When a gallium-for-titanium substitution in anatase (TiO2) (μ_i = μ_i(pure element) for every species) is calculated with rev-vdW-DF2 with HSE06 band edges (remark: not checked against measurements), the energy of defect formation with the Fermi level at the gap centre is 5.13 eV and the favoured charge state with the Fermi energy at the middle of the band gap is -1 e.
We ran r2SCAN on an In atom (bonded to 6 O; 3.43 Å from the defect) at interstitial H (charge -1; as H on metal; nearest metals Zn at 1.7 Å, In at 1.8 Å, Zn at 2.5 Å, In at 2.8 Å and Zn at 3.3 Å) in amorphous In-Zn oxide (In:Zn = 1:1) (remark: such values missed their lab check, which had only other elements; a learned potential made the glass; usually not the lowest form at this charge) and found that its C_Q(¹¹⁵In) is -108 MHz and its electric-field-gradient (EFG) asymmetry η is 0.69.
When an O atom (bonded to 1 In, 1 Ga and 1 Zn at 1.84 to 2.10 Å) in amorphous InGaZnO4 (non-defective cell, melt-quench realization 6) is calculated with r2SCAN with semicore states (remark: such values missed their lab check; a learned potential made the glass; the sign means little, as η is near 1), the C_Q(¹⁷O) is -5.42 MHz.
When polar orthorhombic (Pca21) Hf0.5Zr0.5O2 with Lu on 12.5% of the cation sites and Ta on 12.5% of the cation sites (fully relaxed, single Hf12Zr12Lu4Ta4O64 SQS) is calculated with r2SCAN+rVV10, the direction-averaged clamped-strain static permittivity is 23.4, the ε_11^S (static, a = long axis) is 20.7, the ε_b at fixed strain (static) is 25.6 and the low-frequency dielectric constant along [001], the polar axis, at constant strain is 24.0.
We ran binary-encounter-Bethe (BEB) theory on Hartree-Fock orbitals with an ωB97M-V threshold on gaseous AlF3 (name: aluminium trifluoride) (remark: not checked against measurements; its ionization threshold is unsure) and found that its total ionisation cross section σ_ion for 200 eV electrons is 4.54 Å², its total ionisation cross section σ_ion for 500 eV electrons is 3.03 Å² and its total ionisation cross section σ_ion for 1000 eV electrons is 1.94 Å².
We ran RPBE//rev-vdW-DF2 on the surface reaction CH3NHCH_ads → CH3NHC_ads + H_ads on single-crystal Ru(10-11) (remark: not checked against measurements) and found that its energy of reaction with all species adsorbed separately is -0.58 eV.
When nickel at an interstitial site in 4H-SiC (P6_3mc) (4H polytype, charge +1, spin 1/2, about Cs symmetry, nucleus: Si with 4 C at 1.85 to 1.89 Å, 3.79 Å from the atom with the most spin, mean of 2 alike) is calculated with HSE06 (remark: the isotropic part lacks core polarization), the ²⁹Si isotropic hyperfine coupling constant is -11.7 MHz and the anisotropic ²⁹Si hyperfine constant b (A∥ = a + 2b) is -2.77 MHz.
We ran scalar-relativistic r2SCAN on the Ta + Tl system (two neutral atoms in free space) (best candidate found for the electronic ground state) and found that its gap from the lowest to the next electron configuration found with the atoms 1.1 Å apart is 0.05 eV, its gap from the lowest to the next electron configuration found with the atoms 1.2 Å apart is 0.19 eV, its gap from the lowest to the next electron configuration found with the atoms 1.3 Å apart is 0.39 eV, its gap from the lowest to the next electron configuration found with the atoms 1.4 Å apart is 0.39 eV, its gap from the lowest to the next electron configuration found with the atoms 1.5 Å apart is 0.38 eV and its gap from the lowest to the next electron configuration found with the atoms 1.6 Å apart is 0.32 eV.
When As on O's site in beta-Ga2O3 (C2/m) (charge +1, on the O site with 3 Ga at 1.84 to 1.94 Å, atom: Ga with 3 O at 1.85 to 1.90 Å and 1 As at 2.29 Å, 2.3 Å from the defect) is calculated with HSE06 ΔSCF on r2SCAN geometries (remark: such values missed their lab check, which had only other elements), the Ga 2p binding energy shift with respect to the corresponding site in the pristine bulk is 0.33 eV and the Ga 2p core-level shift with respect to the site-averaged pristine bulk value is 0.29 eV.
We ran r2SCAN-D4/SMD//B3LYP-D4 on Ge–Te bond oxidation in GeH2(OH)-TeGeH3 (GeTe cluster model) by aqueous H2O2 (3 more waters included explicitly, 1 mol dm⁻³ etchant, oxidation proceeds stepwise) (remark: this method missed its lab check) and found that its complexation free energy at 25 °C (reactant complex minus separated reactants) is 17.3 kJ/mol, its Gibbs energy of the first transition state relative to the separated reactants (Te-O forms, O-O breaks and H transfer, 25 °C) is 55.4 kJ/mol, its Gibbs energy of the first intermediate relative to the separated reactants (with the bond whole after the oxidant has split, 25 °C) is -127.8 kJ/mol, its Gibbs energy of the second intermediate relative to the separated reactants (with the bond whole after the oxidant has split, 25 °C) is -158.9 kJ/mol, its G_rel of TS3 (forming Te···O bond, 2 H transfers, zero at separated reactants, 25 °C) is -139.1 kJ/mol and its Gibbs energy of the third intermediate relative to the separated reactants (with the bond whole after the oxidant has split, 25 °C) is -150.7 kJ/mol.
We ran LAK on AuTi3H3 (Pm-3n) (at the r2SCAN equilibrium geometry) and found that its ρ₀λ product (constant mean free path approximation) is 17.7 ×10⁻¹⁶ Ω m².
When a nitrogen self-interstitial in wurtzite GaN (P6_3mc) (charge +3, atom: Ga with 3 N at 1.87 to 1.88 Å, 2.5 Å from the defect) is calculated with PBEsol ΔSCF on r2SCAN geometries (remark: such values missed their lab check, which had only other elements), the Ga 2p core-level shift relative to the perfect crystal is 1.95 eV.